First-principles data

r2SCAN+rVV10 gives hydroxylated monoclinic ZrO$_{2}$($\bar{1}$11) (4.5 bridging OH per nm²) with adsorbed NbCl$_{5}$ (coverage 0.75 per nm², intact) (remark: a bond of the surface opens) a deformation energy of the substrate of 3.03 eV, an adsorbate distortion energy of 1.59 eV, an interaction energy of the deformed adsorbate and surface of -7.52 eV, a nonlocal vdW term of the adsorption energy of -0.63 eV, an adsorption ΔZPE of 0.02 eV and a highest harmonic wavenumber of the adsorbate of 390 cm-1.